First-principles data

At the r2SCAN+rVV10 level, the palladium thorium oxide Pd2ThO6 (No. 162) shows a density of 7.80 g/cm3, a signed distance to the hull of all other phases (positive above) of 49 meV/atom and a cohesive energy of 5.30 eV atom⁻¹. According to HSE06, GaNbBr8 (Pmmn) has a theoretical VBM–CBM gap of 2.41 eV. According to r2SCAN+rVV10, the potassium indium tin sulfide KInSnS4 (No. 11) has a formation energy per atom of -0.92 eV atom⁻¹. According to HSE06, Br1 Cl1 Yb1 (No. 62) has a theoretical VBM–CBM gap of 3.31 eV. At the r2SCAN+U+rVV10 level, MnThI6 (R-3) shows a formation energy per atom of -1.13 eV atom⁻¹. According to r2SCAN+U, the strontium chromium oxide Sr3CrO5 (No. 47) has an atomic volume of 13.9 Å³/atom. At the r2SCAN+D4 level, gallium(III) iodide (No. 12) shows a magnetic moment per atom of 0.00 μB per atom. According to r2SCAN, thorium(IV) selenite (No. 15) has an atomic volume of 16.2 Å³/atom. At the r2SCAN level, the scandium gold silicide ScAuSi (No. 187) shows a magnetic moment per atom of 0.00 μB per atom. At the r2SCAN level, the thallium gold sulfide TlAuS2 (No. 12) shows a density of 6.97 g/cm3, a signed distance to the hull of all other phases (positive above) of 50 meV/atom, a cohesive energy of 3.07 eV atom⁻¹ and a density of states at the Fermi energy of 0.08 per eV per atom. At the r2SCAN level, Cu3Au-type LiAu3 shows a magnetic moment per atom of 0.00 μB per atom. At the r2SCAN level, the cesium silver fluoride CsAgF5 (No. 129) shows a density of 4.23 g/cm3 and a cohesive energy of 2.80 eV atom⁻¹.